ordered In0.5Ga0.5BN2 [No. 38] by r²SCAN => mean atomic volume 9.3 Å^3/atom
Zr2AgCd [No. 123] by HSE (remark: without LO-TO splitting) => highest-frequency Γ mode without LO–TO splitting 161 1/cm